Formula & Method & Remark & Result \\
\hline
Pt(111) on MoO2(−101) (tugarinovite structure) & r²SCAN+rVV10 & this method failed its lab check & work of separation (WoS) 1.37 J m⁻²; W_ad (capped at 2γ_metal) 1.37 J m⁻²; contact angle 110 deg \\
Fm-3m CaS(100) on I-42d CdSiAs2(110) & r²SCAN+rVV10 & - & work of interfacial separation 0.53 J m⁻²; shortest interatomic distance across the interface 2.28 angstrom; interface dipole potential step ΔV -1.60 eV \\
Ge2As2Te5(0001) with a Mo2N(001) overlayer & r²SCAN+rVV10 & this method failed a lab check: work of separation & work of interfacial separation 1.51 J m⁻² \\
R3m Sb2TeSe2(0001) on I-42d CuAlTe2(110) & r²SCAN+rVV10 & - & work of interfacial separation 0.16 J m⁻²; shortest interatomic distance across the interface 3.08 angstrom; interface dipole potential step ΔV -0.47 eV \\